First-principles data

Crystal, Case, Method, Remark, Shortest Au-Au internuclear distance in the cluster [Å], Shortest adsorbate–O(surface) distance [Å], Bader net charge on the supported cluster (positive = electron-deficient) [e], net spin magnetisation of the cluster by Hirshfeld partitioning [μ_B], "Metal–support adhesion energy of the whole cluster, with the free cluster held in its adsorbed shape (positive if bound) [eV]"
Au_4 cluster supported on bare rutile TiO2(110), most stable flat-lying geometry, r2SCAN+rVV10, depends on the slab's thickness, 2.56, 2.23, 0.10, 0.0, 3.36